Calculated properties

Compound & Symmetry & Case & Theory & d_min(Ru–X) at the site nearest the fault plane, X = any neighboring atom [Å] & dNN(Ru) far from the fault [Å] & Relaxation volume far from the fault [Å3] \\
\hline
Zr & P63/mmc & Ru on Zr's site at the I2 stacking fault on (0001) & r2SCAN & 2.656 & 2.634 & -10.1 \\